Computed values

trigonal Nb2Ru (11-20) surface in P-3m1, 6.7 Å thick film by DFT-PBEsol -> vacuum work function 4.57 eV
hexagonal VNi3 (0001) surface in P63/mmc, 8.2 Å thick film by DFT (r2SCAN) -> vacuum work function 5.04 eV
RaTe, (110)-oriented film, ca. 13 Å thick, outermost radium exchanged for cadmium by DFT (r2SCAN) -> vacuum work function 5.65 eV
L12 UIr3 (1 1 1) surface, 11.6 Å thick film by MVS -> vacuum work function 4.17 eV
trigonal BaZrPd2Sb2 (10-10) surface in P-3m1, 11.8 Å thick film by DFT (LDA) -> vacuum work function 4.32 eV
C14 Laves phase LuRe2 (10-10) surface, 13.8 Å thick film by DFT-PBEsol -> vacuum work function 3.53 eV
monoclinic AgInSn3 (1 0 0) surface in C2/m, 9.2 Å thick film by hybrid DFT (HSE06) -> vacuum work function 3.91 eV
Y3Cu4Zn2 in C2/m, (010) surface, 4.3 Å film by DFT (r2SCAN) -> vacuum work function 2.76 eV
MgPtIn, (100) film, about 14 Å thick, with Al for the outermost In by DFT (r2SCAN) -> vacuum work function 3.79 eV
PtNi2Si4 in R-3m, (11-20) surface, 3.7 Å film by DFT (r2SCAN) -> vacuum work function 5.10 eV
orthorhombic Ta2Rh3 (0 1 0) surface in Fdd2, 9.8 Å thick film by DFT (LDA) -> vacuum work function 4.50 eV
monoclinic Pt2Se3Te in P21/m, nanosheet, 3-layer slab by r2SCAN+D3(BJ) -> vacuum work function 4.98 eV
PtPd2Al in I4/mcm, (101) surface, 6.7 Å film by DFT (r2SCAN) -> vacuum work function 4.96 eV
TiPtSi2 in Pmn21, (010) surface, 16.7 Å film by BEEF-vdW -> vacuum work function 4.23 eV
hexagonal NiSn3 (0001) surface in P63/m, 5.9 Å thick film by TM -> vacuum work function 4.40 eV
tetragonal Hf2Ti4In2C (1 0 1) surface in I4/mmm, 9.8 Å thick film by hybrid DFT (HSE06) -> vacuum work function 4.35 eV
monoclinic IrPt2B2 (1 0 0) surface in C2/m, 12.1 Å thick film by SCAN+rVV10 -> vacuum work function 5.44 eV
YbPd2Si, (010)-oriented film, ca. 10 Å thick, outermost palladium exchanged for platinum by DFT-PBEsol -> vacuum work function 4.41 eV
Ta2CS2, nanosheet by r2SCAN+SOC -> vacuum work function 5.48 eV
CuFeSb in P4/nmm, (100) surface, 9.6 Å film by hybrid DFT (HSE06) -> vacuum work function 4.29 eV
Y4SeS2 in R-3m, (10-11) surface, 10.0 Å film by r2SCAN+D3(BJ) -> vacuum work function 3.36 eV
Hf3Zr2S2Se8, phosphorus incorporated on the selenium sublattice (site 4 of 8) in a sheet, 12.5% P doping by EV93 (remark: doubtful) -> vacuum work function 5.58 eV
PtTa2Se6, neutral vacancy on the selenium sublattice (site 1 of 3) in a sheet, simulation box of 27 atoms by DFT-PBEsol (remark: doubtful) -> vacuum work function 4.99 eV
monoclinic Rh3Ni2CuAl6 (0 0 1) surface in C2/m, 18.7 Å thick film by DFT-PBEsol -> vacuum work function 4.84 eV
monoclinic Ir3Ni7 (1 0 0) surface in C2/m, 12.6 Å thick film by v2-sregTM -> vacuum work function 4.74 eV
Zr2Si in P-62m, (10-10) surface, 19.0 Å film by DFT (r2SCAN) -> vacuum work function 3.61 eV
Ag2Cu3, (101)-oriented film, ca. 8 Å thick, outermost silver exchanged for indium by vdW-DF-cx -> vacuum work function 4.11 eV
tetragonal AgSn (1 1 0) surface in I4/m, 15.0 Å thick film by DFT-PBEsol -> vacuum work function 4.24 eV
TaW2S6 in Cm, sheet, 1 layer by r2SCAN+D3(BJ) -> vacuum work function 5.84 eV
orthorhombic TaSn2 (1 0 0) surface in Fddd, 8.4 Å thick film by DFT (r2SCAN) -> vacuum work function 4.17 eV
orthorhombic Zr2VN3 (0 1 0) surface in Immm, 8.9 Å thick film by DFT-PBEsol -> vacuum work function 2.65 eV
V4N3, (100)-oriented film, ca. 8 Å thick, outermost vanadium exchanged for niobium by BEEF-vdW -> vacuum work function 4.09 eV